Calculated properties

G0W0@ωB97X-D3(BJ)//ωB97X-D3(BJ) run on gaseous RuCpH(CO)2, name: dicarbonyl(cyclopentadienyl)hydridoruthenium (remark: not checked against measurements) finished: negative of the energy of occupied level 13 relative to vacuum, counted from the highest, degenerate levels grouped = 18.2 eV, negative of the energy of occupied level 14 relative to vacuum, counted from the highest, degenerate levels grouped = 18.4 eV, negative of the energy of occupied level 15 relative to vacuum, counted from the highest, degenerate levels grouped = 18.5 eV, negative of the energy of occupied level 16 relative to vacuum, counted from the highest, degenerate levels grouped = 18.6 eV, negative of the energy of occupied level 17 relative to vacuum, counted from the highest, degenerate levels grouped = 18.6 eV, negative of the energy of occupied level 18 relative to vacuum, counted from the highest, degenerate levels grouped = 23.2 eV
G0W0@ωB97X-D3(BJ)//ωB97X-D3(BJ) run on gaseous OsOF3, name: trifluorooxoosmium (remark: not checked against measurements) finished: negative of the energy of occupied level 13 relative to vacuum, counted from the highest, degenerate levels grouped = 18.1 eV, negative of the energy of occupied level 14 relative to vacuum, counted from the highest, degenerate levels grouped = 18.4 eV, negative of the energy of occupied level 15 relative to vacuum, counted from the highest, degenerate levels grouped = 18.9 eV, negative of the energy of occupied level 16 relative to vacuum, counted from the highest, degenerate levels grouped = 31.6 eV, negative of the energy of occupied level 17 relative to vacuum, counted from the highest, degenerate levels grouped = 36.9 eV, negative of the energy of occupied level 18 relative to vacuum, counted from the highest, degenerate levels grouped = 37.6 eV
G0W0@ωB97X-D3(BJ)//ωB97X-D3(BJ) run on gaseous As(vinyl), name: vinylarsenic (remark: not checked against measurements) finished: negative of the energy of occupied level 13 relative to vacuum, counted from the highest, degenerate levels grouped = 20.5 eV, negative of the energy of occupied level 14 relative to vacuum, counted from the highest, degenerate levels grouped = 24.6 eV
G0W0@ωB97X-D3(BJ)//ωB97X-D3(BJ) run on gaseous SiCl3(dmae), name: trichloro(2-dimethylaminoethoxy)silane finished: negative of the energy of occupied level 13 relative to vacuum, counted from the highest, degenerate levels grouped = 14.4 eV, negative of the energy of occupied level 14 relative to vacuum, counted from the highest, degenerate levels grouped = 15.0 eV, negative of the energy of occupied level 15 relative to vacuum, counted from the highest, degenerate levels grouped = 15.5 eV, negative of the energy of occupied level 16 relative to vacuum, counted from the highest, degenerate levels grouped = 15.9 eV, negative of the energy of occupied level 17 relative to vacuum, counted from the highest, degenerate levels grouped = 16.2 eV, negative of the energy of occupied level 18 relative to vacuum, counted from the highest, degenerate levels grouped = 16.8 eV
G0W0@ωB97X-D3(BJ)//ωB97X-D3(BJ) run on gaseous GaO2, name: gallium dioxide (remark: not checked against measurements) finished: negative of the energy of occupied level 13 relative to vacuum, counted from the highest, degenerate levels grouped = 30.6 eV, negative of the energy of occupied level 14 relative to vacuum, counted from the highest, degenerate levels grouped = 32.2 eV
G0W0@ωB97X-D3(BJ)//ωB97X-D3(BJ) run on gaseous Ti(NMe2)(OH)2, name: (dimethylamido)dihydroxotitanium (remark: not checked against measurements) finished: negative of the energy of occupied level 13 relative to vacuum, counted from the highest, degenerate levels grouped = 19.7 eV, negative of the energy of occupied level 14 relative to vacuum, counted from the highest, degenerate levels grouped = 22.7 eV, negative of the energy of occupied level 15 relative to vacuum, counted from the highest, degenerate levels grouped = 27.0 eV, negative of the energy of occupied level 16 relative to vacuum, counted from the highest, degenerate levels grouped = 29.7 eV
G0W0@ωB97X-D3(BJ)//ωB97X-D3(BJ) run on gaseous SnF(NH2)2, name: diamidofluorotin (remark: not checked against measurements) finished: negative of the energy of occupied level 13 relative to vacuum, counted from the highest, degenerate levels grouped = 16.9 eV, negative of the energy of occupied level 14 relative to vacuum, counted from the highest, degenerate levels grouped = 26.3 eV, negative of the energy of occupied level 15 relative to vacuum, counted from the highest, degenerate levels grouped = 26.8 eV, negative of the energy of occupied level 16 relative to vacuum, counted from the highest, degenerate levels grouped = 34.5 eV
G0W0@ωB97X-D3(BJ)//ωB97X-D3(BJ) run on gaseous TiCl3(NHMe), name: trichloro(methylamido)titanium (remark: not checked against measurements) finished: negative of the energy of occupied level 13 relative to vacuum, counted from the highest, degenerate levels grouped = 22.5 eV, negative of the energy of occupied level 14 relative to vacuum, counted from the highest, degenerate levels grouped = 24.4 eV, negative of the energy of occupied level 15 relative to vacuum, counted from the highest, degenerate levels grouped = 27.8 eV
G0W0@ωB97X-D3(BJ)//ωB97X-D3(BJ) run on gaseous CoCp(C4H6), name: (butadiene)(cyclopentadienyl)cobalt (remark: not checked against measurements) finished: negative of the energy of occupied level 13 relative to vacuum, counted from the highest, degenerate levels grouped = 13.6 eV, negative of the energy of occupied level 14 relative to vacuum, counted from the highest, degenerate levels grouped = 13.9 eV, negative of the energy of occupied level 15 relative to vacuum, counted from the highest, degenerate levels grouped = 14.8 eV, negative of the energy of occupied level 16 relative to vacuum, counted from the highest, degenerate levels grouped = 16.6 eV, negative of the energy of occupied level 17 relative to vacuum, counted from the highest, degenerate levels grouped = 17.4 eV, negative of the energy of occupied level 18 relative to vacuum, counted from the highest, degenerate levels grouped = 17.6 eV
G0W0@ωB97X-D3(BJ)//ωB97X-D3(BJ) run on gaseous NFBr, name: bromofluoronitrogen (remark: not checked against measurements) finished: negative of the energy of occupied level 13 relative to vacuum, counted from the highest, degenerate levels grouped = 23.1 eV, negative of the energy of occupied level 14 relative to vacuum, counted from the highest, degenerate levels grouped = 23.8 eV, negative of the energy of occupied level 15 relative to vacuum, counted from the highest, degenerate levels grouped = 27.4 eV, negative of the energy of occupied level 16 relative to vacuum, counted from the highest, degenerate levels grouped = 28.1 eV, negative of the energy of occupied level 17 relative to vacuum, counted from the highest, degenerate levels grouped = 39.7 eV
G0W0@ωB97X-D3(BJ)//ωB97X-D3(BJ) run on gaseous BrO2, name: bromine dioxide (remark: not checked against measurements) finished: negative of the energy of occupied level 13 relative to vacuum, counted from the highest, degenerate levels grouped = 30.4 eV, negative of the energy of occupied level 14 relative to vacuum, counted from the highest, degenerate levels grouped = 31.1 eV, negative of the energy of occupied level 15 relative to vacuum, counted from the highest, degenerate levels grouped = 34.0 eV
G0W0@ωB97X-D3(BJ)//ωB97X-D3(BJ) run on gaseous Te(SiMe3), name: (trimethylsilyl)tellurium (remark: not checked against measurements) finished: negative of the energy of occupied level 13 relative to vacuum, counted from the highest, degenerate levels grouped = 22.3 eV, negative of the energy of occupied level 14 relative to vacuum, counted from the highest, degenerate levels grouped = 23.2 eV